β-silicon nitride [P6$_{3}$/m], C$_{Si}$–Ge$_{Si}$ complex, charge -1, spin 1/2, about C1 symmetry, nucleus: N with 2 Si at 1.63 Å, 2.45 Å from the atom with the most spin by DD-PBE0 on HSE06 geometries => isotropic ¹⁴N hfcc 17.7 MHz, dipolar hyperfine coupling T of ¹⁴N (A∥ = A$_{iso}$ + 2T) 1.42 MHz, C$_{Q}$(¹⁴N) 0.89 MHz, atomic spin population (Voronoi partitioning) 0.034 electrons
wurtzite aluminum nitride [P6$_{3}$mc], Be$_{Al}$–Zn$_{Al}$ complex, charge +1, spin 3/2, about Cs symmetry, nucleus: N with 3 Al at 1.89 Å, with the most spin by r²SCAN on HSE06 geometries (remark: a lower, rearranged state exists; a state with opposed spins is lower; the ground state is unsure; in a test radical the isotropic part was over 25% off the all-electron value) => isotropic ¹⁴N hfcc 14.7 MHz, dipolar hyperfine coupling T of ¹⁴N (A∥ = A$_{iso}$ + 2T) 11.6 MHz
wurtzite GaN [P63mc], Li on Ga's site next to Mn on Ga's site, charge -2, spin 2, about Cs symmetry, nucleus: N with 1 Mn at 1.85 Å, 2 Ga at 1.89 Å and 1 Li at 2.16 Å, 1.85 Å from the atom with the most spin by DFT-HSE06 => isotropic ¹⁴N hfcc -0.12 MHz, dipolar hyperfine coupling T of ¹⁴N (A∥ = A$_{iso}$ + 2T) -2.96 MHz, C$_{Q}$(¹⁴N) -1.61 MHz, quadrupole asymmetry parameter 0.54, atomic spin population (Voronoi partitioning) -0.123 electrons, N$_{s}$↑ − N$_{s}$↓ in the atom's PAW sphere -0.003 electrons
h-boron nitride [P6$_{3}$/mmc], Be$_{B}$–Va$_{B}$ complex, at the measured lattice, charge -1, spin 1/2, about C1 symmetry, nucleus: N with 3 B at 1.43 to 1.45 Å, 2.36 Å from the atom with the most spin by r²SCAN on HSE06 geometries (remark: in a test radical the isotropic part was over 25% off the all-electron value) => isotropic ¹⁴N hfcc 15.3 MHz, dipolar hyperfine coupling T of ¹⁴N (A∥ = A$_{iso}$ + 2T) 2.98 MHz
sinoite (disilicon dinitride oxide), vanadium on the Si site, charge 0, spin 1/2, about C1 symmetry, nucleus: N with 2 Si at 1.71 to 1.72 Å and 1 V at 1.84 Å, 1.84 Å from the atom with the most spin by DFT-HSE06 => isotropic ¹⁴N hfcc -6.84 MHz, dipolar hyperfine coupling T of ¹⁴N (A∥ = A$_{iso}$ + 2T) -1.61 MHz, atomic spin population (Voronoi partitioning) -0.005 electrons, N$_{s}$↑ − N$_{s}$↓ in the atom's PAW sphere -0.003 electrons, p-projected spin magnetization within the atom's PAW sphere -0.018 electrons